[mBJ] tetragonal potassium copper oxide KCuO (I4/mmm), fixed RbCuO cell (remark: doubtful): hole mass (harmonic mean over directions) = 2.004 m_e
[r2SCAN+D3(BJ)] C15 RbBi2: bulk modulus = 33 GPa